DFT results

DFT-PBEsol run on CaYAsS [#123] finished: lattice constant a = 4.027 Å, lattice constant c = 5.703 Å, density = 4.237 g/cm³, mean distance to the nearest neighbour = 2.847 Å
DFT-PBE run on Cu3In2AlO6 [C2/m] finished: electron effective mass = 0.49 electron masses